Computed values

Compound; System; Functional; Remark; Result
α-cristobalite SiO2(101) with 4.9 Cl per nm²; etch step (*O)3SiCl + HF(g) + NH3(g) → (*O)3SiF + HCl(g) + NH3(g) (HF replacing Cl, with NH3 as the proton's relay), 1.63 nm² cell; rev-vdW-DF2//r²SCAN+rVV10; r2SCAN+rVV10 missed its lab check on barriers; "activation energy from the adsorbed state 0.26 eV; energy of the transition state with respect to the infinitely separated reactants -0.69 eV; overall E_a (max. rise from any state to a later one, incl. desorption) 0.77 eV"
amorphous InGaZnO4 of low density (5.24 g/cm³); In atom (bonded to 5 O at 2.02 to 2.24 Å), defect-free, quenched sample 3; r²SCAN; "such values missed their lab check, which had only other elements; a learned potential made the glass"; "indium-115 quadrupolar coupling C_Q -194 MHz; asymmetry parameter of the nuclear quadrupole interaction 0.43"
SiClI2 adsorbed on Si-terminated C54-TiSi2(111); -; r²SCAN+rVV10//rev-vdW-DF2; the same calculation in rev-vdW-DF2 missed its lab check; formation energy relative to HCl(g), SiH₄(g), HI(g) and H₂(g) -3.34 eV
gaseous SbI2; name: antimony diiodide; r²SCAN-D4//ωB97X-D3(BJ); "not checked against measurements; a ground state's spin is unsure"; adiabatic electron affinity (AEA) 2.18 eV
atomic fluorine overlayer on the iridium (111) surface; periodic surface cell of 1.03 square nanometres; optB88-vdW//rev-vdW-DF2; "at best metastable in rev-vdW-DF2; a forced packing, past saturation"; adlayer formation energy per adsorbate at 21.3/nm², with gas-phase F₂ as the reference state -1.42 eV
the gas-phase dissociation InCl2(PH3) → InCl(PH3) + Cl; -; r²SCAN-D4//ωB97X-D3(BJ); not checked against measurements; D_0 2.32 eV
the aqueous cleavage of the Si-N bond of Si(CH3)3-NHSiH3 (a cluster model of SiCN) by OH⁻; 3 further explicit waters, etchant at 1 mol/L, associative path; ωB97M-V/SMD//B3LYP-D4; "this method missed its lab check; the change with temperature is unreliable; ωB97M-V's Si-N barriers are far below those from measured etch rates"; "maximum Gibbs energy rise from the reactants or any minimum to a later transition state at 80 °C 104.0 kJ mol⁻¹; log₁₀(k_TST/s⁻¹) per bond (80 °C, [etchant] = 1 M) -2.5"
gaseous SnF4(PMe3); name: tetrafluoro(trimethylphosphine)tin; ωB97X-D3(BJ); -; widest F–Sn–P angle 180 deg